{"compound": "ordered InAs0.5Sb0.5", "space_group": "C222", "method": "LDA", "electronic density of states near the Fermi level (within about 0.2 eV) [states/eV per atom]": 0.390}
{"compound": "ordered Sn1.5Ge0.5C", "space_group": "I-4m2", "method": "r²SCAN", "remark": "doubtful", "electronic density of states near the Fermi level (within about 0.2 eV) [states/eV per atom]": 0.060}
{"compound": "Zr3Ta2", "space_group": "P3m1", "method": "GGA-PBEsol", "electronic density of states near the Fermi level (within about 0.2 eV) [states/eV per atom]": 1.433}
{"compound": "TiNbAlC", "space_group": "P-6m2", "system": "+0.5% biaxial strain in the (0001) plane", "method": "optB88-vdW", "electronic density of states near the Fermi level (within about 0.2 eV) [states/eV per atom]": 0.356, "strain energy Es [meV atom⁻¹]": 0.721, "mean biaxial stress (tension positive) [GPa]": 1.610}